{"formula": "cubic Y2O3", "sg": "Ia-3, no. 206", "case": "V(Y)-Ge(Y) complex, in the energetically most favorable arrangement on its migration route", "xc": "r²SCAN", "remark": "a rival form or path lies close; not checked against measurements", "relaxation volume at charge -2, Fermi level at the top of the valence band [Å³]": -4.1, "charge-state -2 relaxation volume, Fermi level pinned to the conduction band edge [Å³]": -12.8}
{"formula": "an isolated pair of neutral F and In atoms", "case": "lowest electronic state found, classical scattering by the repulsive part of the potential, by centre-of-mass energy", "xc": "scalar-relativistic PBE0", "remark": "not checked against measurements", "diffusion cross section at 100 eV [Å²]": 3.19, "diffusion cross section at 300 eV [Å²]": 1.87, "diffusion cross section at 1000 eV [Å²]": 0.932, "diffusion cross section at 3000 eV [Å²]": 0.432}
{"formula": "bare TiN(100)", "case": "reaction Ru(EtCp)2 → C14H17Ru* + H* (by C-H scission, on the surface's metal atoms; Ru(EtCp)2 = bis(ethylcyclopentadienyl)ruthenium) at a full inhibitor layer of isopropanol (bound by iPrOH → C3H7O* + ½ H2; 5.0 per nm²), less one molecule per cell,, 1.78 nm² cell, gas at 10 Pa", "xc": "transition-state theory on r²SCAN+rVV10", "remark": "not checked against measurements; with estimated vibrations", "activation energy for reaction out of the adsorbed state from the Arrhenius equation at 250 °C [eV]": 1.95, "log10 A (s⁻¹), reaction from the adsorbed state, 250 °C": 13.5, "decadic logarithm of the rate coefficient in s⁻¹ for reaction out of the adsorbed state at 250 °C": -5.3, "base-10 logarithm of the reverse rate coefficient in s⁻¹ at 250 °C": 2.9, "base-10 logarithm of the reactive sticking coefficient, 250 °C": -18.0}
{"formula": "Ga-Zn-O in the amorphous phase (Ga:Zn at. ratio 5:1)", "case": "H atom (neighbours Ga at 1.68 Å (which has 2 O), Ga at 1.74 Å (4 O); nearest O at 2.52 and 2.67 Å) at an O vacancy holding one H (charge 0; as H on metal; the missing O was bonded to 3 Ga; nearest metals Ga at 1.6 Å, Ga at 1.8 Å, Ga at 2.3 Å, Ga at 3.4 Å and Ga at 3.5 Å)", "xc": "LAK on r²SCAN geometries", "remark": "not checked against measurements; a learned potential made the glass; this form is never the stable one in HSE06", "one-third of the trace of the ¹H hyperfine tensor [MHz]": 138, "principal hyperfine parameter A_ii of ¹H (smallest in magnitude) [MHz]": 132, "¹H HFCC (intermediate-magnitude principal component) [MHz]": 135, "principal ¹H hyperfine coupling constant of greatest magnitude [MHz]": 146}
{"formula": "wz-ZnO with Ge and compensating vacancies on 4.17% and 4.17% of the cation lattice sites, respectively", "case": "fully relaxed, single Zn44Ge2O48 SQS", "xc": "r²SCAN+rVV10", "crystal density [g/cc]": 5.614, "effective polar optical phonon frequency in the plane normal to c [cm⁻¹]": 388, "effective polar-mode frequency along the c-axis [cm⁻¹]": 349}
{"formula": "(100) slab in vacuum with 9 cation layers cleaved from bulk rock-salt AlN (space group Fm-3m)", "case": "clean surface", "xc": "r²SCAN+rVV10", "remark": "not checked against measurements; the k-mesh can miss a band edge", "mean IE of the two faces [eV]": 4.91, "electron affinity referenced to the mean vacuum level of the two surfaces [eV]": 1.11, "calculated electronic band gap (counting any surface states) [eV]": 3.79}
{"formula": "(2×2)-O/Ru(0001) (0.25 ML, hcp hollow)", "case": "N atom (bonded to 2 C and Sn, and to Ru of the surface; one of 2 alike) of intact adsorbed Sn(NMe2)4, adsorbate coverage of 0.99 per nm²", "xc": "PBEsol ΔSCF on r²SCAN+rVV10 geometries", "remark": "not checked against measurements; at best metastable, as a reacted form is lower; a bond of the surface opens", "vacuum-referenced N 1s binding-energy shift (using the adsorbate-free surface work function) relative to N bonded to 2 C and Sn in gaseous Sn(NMe2)4 [eV]": -0.65}
{"formula": "180° (110) domain wall of tetragonal BaTiO3", "case": "equibiaxial strain of -0.5% transverse to the polar axis", "xc": "r²SCAN", "remark": "not checked against measurements; the domains themselves are metastable; the step's two ends differ", "domain-wall sideways-motion barrier per unit area (entire wall advancing one step) [mJ/m²]": 41.4}
{"formula": "Heusler InAg2Li", "xc": "r²SCAN", "remark": "not checked against measurements", "open-sheet share of the Fermi surface area [%]": 86, "fraction of the total Fermi surface area in closed hole pockets [%]": 14}
{"formula": "α-quartz SiO2", "sg": "P3221", "case": "interstitial O next to interstitial O, charge 0, spin 1, about C1 symmetry, nucleus: O with 1 O at 1.20 Å, part of the defect and with the most spin", "xc": "PBEsol on HSE06 geometries", "isotropic hyperfine interaction with the oxygen-17 nucleus [MHz]": -11.5, "¹⁷O anisotropic hfi parameter (A∥ − a)/2 [MHz]": 44.1, "¹⁷O C_Q [MHz]": -8.46, "spin-up minus spin-down electron count in the atom's Voronoi cell [electrons]": 0.969}
{"formula": "a-InGaZnO4", "case": "O atom (neighbours Ga at 1.97 Å (which has 4 O), Ga at 1.99 Å (4 O), Ga at 2.02 Å (4 O), Zn at 2.20 Å (5 O); 2.43 Å from the defect) at an O vacancy (charge +2; the missing O was bonded to 1 Ga and 2 Zn; nearest metals Zn at 1.9 Å, Ga at 2.1 Å, Zn at 2.6 Å, Zn at 2.8 Å and Zn at 3.3 Å), 1 eV smearing, energy calibration from the experimental ZnO peak position", "xc": "r²SCAN with a full core hole", "remark": "not checked against measurements; a learned potential made the glass", "O K-edge XANES peak height (absolute cross section, peak 1 of 3) [Mb]": 1.56, "O K-edge absorption cross section at the 2nd of 3 peaks [Mb]": 0.69, "O K-edge XANES peak cross-section (peak 3 of 3) [Mb]": 0.47}
{"formula": "tetragonal TiSrO3", "case": "Cu(Ti), charge -2, spin 1/2, about C1 symmetry, nucleus: Ti with 6 O at 1.80 to 2.06 Å, 3.86 Å from the atom with the most spin", "xc": "r²SCAN on HSE06 geometries", "remark": "not checked against measurements; some of the distortion may be the host's own", "⁴⁷Ti QCC [MHz]": -17.0}